With r2SCAN+U, scaled to measurement, we obtain for Ba2MgC6O6N6 [#148] a r2SCAN+U-derived photon energy of Mn(II) emission of 1.98 eV.

Calculations on CsCdP3O9 [#62] with r2SCAN+U, scaled to measurement yield a r2SCAN+U-derived photon energy of Mn(II) emission of 2.25 eV.

Calculations on TlMgCl3 [P63/mmc] with r2SCAN+U, scaled to measurement yield a r2SCAN+U-derived photon energy of Mn(II) emission of 1.75 eV.

With r2SCAN+U, scaled to measurement, we obtain for MgAl2O4 spinel [Fd-3m] a r2SCAN+U-derived photon energy of Mn(II) emission of 2.44 eV.

With r2SCAN+U, scaled to measurement, we obtain for orthorhombic cesium calcium iodide [#62] (ion: Mn2+) a r2SCAN+U-derived photon energy of Mn(II) emission of 2.19 eV.

With r2SCAN+U, scaled to measurement, we obtain for Mg2ZnCl6 [I-42d] a r2SCAN+U-derived photon energy of Mn(II) emission of 2.35 eV.

With r2SCAN+U, scaled to measurement, we obtain for SrCdP2O7 [#14] a r2SCAN+U-derived photon energy of Mn(II) emission of 1.93 eV.

Calculations on Na2MgCl4 [Pbam] with r2SCAN+U, scaled to measurement yield a r2SCAN+U-derived photon energy of Mn(II) emission of 1.98 eV.

With r2SCAN+U, scaled to measurement, we obtain for ZnSnF6 (zinc hexafluorostannate) [#201] (ion: Mn2+) a r2SCAN+U-derived photon energy of Mn(II) emission of 2.30 eV.

Calculations on SrCdGeS4 [#40] with r2SCAN+U, scaled to measurement yield a r2SCAN+U-derived photon energy of Mn(II) emission of 1.84 eV.

With r2SCAN+U, scaled to measurement, we obtain for åkermanite (dicalcium magnesium disilicate) a r2SCAN+U-derived photon energy of Mn(II) emission of 2.41 eV.

With r2SCAN+U, scaled to measurement, we obtain for Mg(BF4)2 [P-3m1] a r2SCAN+U-derived photon energy of Mn(II) emission of 2.30 eV.